a-Ta2O5, reaction Ta-O + HBr → Ta-Br + H-O of one molecule with one Ta-O bond, at one 1.9 Å bond picked for a low transition state and for a low product, with the attacked Ta bonded to 5 O, and the leaving O to 2 Ta at an angle of 147° to the bond, with the molecule beside it, before it reacts by r2SCAN+rVV10 (remark: a learned potential made the glass) → net Bader charge of the tantalum atom under attack 2.92 e, partial charge (Bader) on the leaving O -1.18 e, AIM charge on the bromine atom from the reactant molecule -0.10 e, partial charge (Bader) on the transferred H 0.15 e